Computed values

We ran PBEsol on diffusion of H_i along the (101) twin interface in NiSi (MnP type) (remark: not checked against measurements; some host atoms leave their sites in the lowest form) and found that its energy of the defect at the boundary minus that of the same defect in bulk NiSi is -0.75 eV.